DFT results

| Compound | System | Method | Remark | Result |
|---|---|---|---|---|
| gas-phase ion-pair formation e⁻ + SrCp → Sr⁺ + Cp⁻ + e⁻ | - | PBE0-D3(BJ)//ωB97X-D3(BJ) | not checked against measurements | thermochemical onset at 0 K 6.94 eV |
| amorphous multicomponent oxide with In, Ga and Zn cations in a mole ratio of 2:1:1 | interstitial H (charge 0; as H on metal; nearest metals Zn at 1.7 Å, In at 2.5 Å, Ga at 2.6 Å, In at 2.7 Å and In at 2.7 Å) | DFT (r2SCAN) | not checked against measurements; a learned potential made the glass; this form is never the stable one in HSE06 | square root of the second central moment of the full EPR spectrum due to In, Ga and H hyperfine interactions 20.3 mT; standard deviation σ of the entire In, Ga and H hyperfine pattern in ESR after removing the nucleus with the largest contribution 13.7 mT; unpaired-spin participation ratio relative to the cell size (about 170 atoms) 0.037 |
| otherwise H-terminated Si(001)-(2×1) | reaction SiH2Cl2(g) → SiHCl2* + H* (dissociative adsorption) at the two atoms of one dimer (bare Ge and bare Ge), 2.36 nm² cell | HSE06-D3(BJ)//r²SCAN+rVV10 | not checked against measurements | binding energy before reaction (negative if bound) -0.54 eV; energy change on going from the separated reactants to the product -2.06 eV |
| Σ9 (114)[1-10] symmetric tilt grain boundary in CsCl-type NiAl | - | r²SCAN + Landauer transport | this method missed its lab check on pure metals' clean boundaries | resistance-area product 0.509 fΩ m²; average electron reflection coefficient 33.8 %; conductance per area from the Landauer formula 0.6637 ×10¹⁵ S/m² |